Computed values

Crystal  Space group  Case  Functional  Remark  Result
HfZrO<sub>4</sub>  #7  O<sub>i</sub> defect, net spin 0 μB at charge 0 and 1 μB at charge -1  r²SCAN  one charge is never the lowest (negative U); this method missed its lab check  acceptor ionization energy (0/−) 1.85 eV; (0/−) level's depth below the conduction band minimum 2.62 eV
4H-SiC  -  C<sub>Si</sub>-C<sub>Si</sub>, in its lowest form at each charge  DD-r2SCAN  the pair may not be bound; not checked against measurements  (+/0) level relative to the valence band maximum 0.45 eV; dε(+1/0)/dP, referenced to the VBM -25 meV/GPa; ∂(E<sub>CBM</sub> − ε(+1/0))/∂P 28 meV/GPa
Si-I  -  Zn<sub>Si</sub>-C<sub>i</sub>, net spin 1 μB at charge -1 and 0 μB at charge -2, in a metastable form at charge -1  HISS  the same atoms are lower as another defect; this method missed its lab check  (−/2−) level relative to the valence band maximum 1.25 eV; (−/2−) level's depth below the conduction band minimum 0.17 eV
monoclinic ZrO<sub>2</sub>  #14  C<sub>O</sub>-Ga<sub>Zr</sub>, in its lowest form at each charge  HSE06  its two charges lie on unlike sites or axes; not checked against measurements  (+/3−) level relative to the valence band maximum 3.49 eV; dε(+1/-3)/dP, referenced to the VBM 11 meV/GPa; ∂(E<sub>CBM</sub> − ε(+1/-3))/∂P -15 meV/GPa
MgZn<sub>3</sub>Se<sub>4</sub>  #215  P<sub>Zn</sub> defect, an ordered alloy  r2SCAN with HSE06 band edges  a charge may not be stable; the host's gap may be too narrow  (2+/+) level relative to the valence band maximum 0.46 eV; (2+/+) level's depth below the conduction band minimum 2.18 eV
w-AlN  -  C<sub>N</sub>-Zr<sub>Al</sub>, in its lowest form at each charge  HSE06  not checked against measurements  acceptor ionization energy (0/−) 5.47 eV; dε(0/-1)/dP, referenced to the VBM 10 meV/GPa; ∂(E<sub>CBM</sub> − ε(0/-1))/∂P 34 meV/GPa
cubic BN  -  Pd<sub>i</sub> defect  r2SCAN with HSE06 band edges  a lower state may be missing; less sure for a partly filled d or f shell; an unsure finite-size correction; the host's gap may be too narrow  (3+/2+) level relative to the valence band maximum 0.73 eV; (3+/2+) level's depth below the conduction band minimum 5.06 eV
InGaZnO<sub>4</sub>  #10  Mg<sub>Zn</sub>-V<sub>In</sub>, with its cations ordered, on the In site with 6 O neighbours at a mean 2.19 Å, net spin 1 μB at charge 0 and 2 μB at charge -1, in a metastable form at charge 0  HSE06  the same atoms are lower as another defect; may be a broken-symmetry spin state; the pair isn't bound at some charges; depends on the cell's size  acceptor ionization energy (0/−) 0.26 eV; (0/−) level's depth below the conduction band minimum 2.76 eV
OH on S's site in free-standing monolayer SnS (puckered)  -  -  dielectric-dependent range-separated hybrid r2SCAN  one charge is never the lowest in HSE06 (negative U); such values missed their lab check  (+/0) level relative to the valence band maximum 1.94 eV; donor ionization energy (+/0) 1.14 eV; charge-state transition energy E(+1/0) on the absolute vacuum scale -3.73 eV; acceptor ionization energy (0/−) 1.87 eV; (0/−) level's depth below the conduction band minimum 1.21 eV; charge-state transition energy E(0/-1) on the absolute vacuum scale -3.80 eV
Al<sub>4</sub>Sb<sub>3</sub>As  #215  Ru<sub>Al</sub> defect, an ordered alloy  HSE06  spin-orbit coupling matters here, and is left out; less sure for a partly filled d or f shell  (+/0) level relative to the valence band maximum 0.40 eV; donor ionization energy (+/0) 1.02 eV; acceptor ionization energy (0/−) 1.07 eV; (0/−) level's depth below the conduction band minimum 0.35 eV
cubic Y<sub>2</sub>O<sub>3</sub>  #206  Si<sub>Y</sub>-O<sub>i</sub>, in its lowest form at each charge  r²SCAN  not checked against measurements  (+/−) level relative to the valence band maximum 0.98 eV; dε(+1/-1)/dP, referenced to the VBM 22 meV/GPa; ∂(E<sub>CBM</sub> − ε(+1/-1))/∂P 5 meV/GPa
GaAl<sub>3</sub>P<sub>4</sub>  #215  Na<sub>i</sub> defect, an ordered alloy  DD-RSH-CAM + a hydrogenic model with r2SCAN's band mass  a lower state may be missing; this method missed its lab check  (+/0) level relative to the valence band maximum 2.31 eV; donor ionization energy (+/0) 0.15 eV